Simulation summary

| Crystal | Symmetry | Method | Remark | Mixing energy relative to KLi₄NBr₂ and KAg₄NBr₂ in the R-3m structure [meV per atom] |
|---|---|---|---|---|
| KLiAg₃NBr₂ | R3m, No. 160 | r2SCAN+SOC | doubtful: it includes the strain energy of another functional's geometry | 18.4 |
| KLi2Ag2NBr2 | R-3m | DFT (PBEsol) | doubtful: the cell and its end members may not have kept one structure | 28.56 |